DFT results

crystal & symmetry & system & method & result \\
\hline
iron cobalt boride (FeCo2B) & Pnma & +1% biaxial strain in the (100) plane & DFT (PBEsol) & maximum distance from Co to its first-shell neighbors 2.031 Å; strain perpendicular to the (100) plane -1.377 % \\
Sc2Fe2CoAl & C2/m & -1% biaxial strain in the (100) plane & DFT (PBEsol) & maximum distance from Co to its first-shell neighbors 2.471 Å; strain perpendicular to the (100) plane 1.074 % \\
Sc-Co-Zn compound ScCoZn & Imma & -2% biaxial strain in the (100) plane & r2SCAN meta-GGA & maximum distance from Co to its first-shell neighbors 3.005 Å; strain perpendicular to the (100) plane 2.151 % \\
tantalum cobalt telluride (TaCoTe2) & P21/c & at 3 GPa & r2SCAN+D3(BJ) & maximum distance from Co to its first-shell neighbors 2.865 Å; change in cell volume -6.191 % \\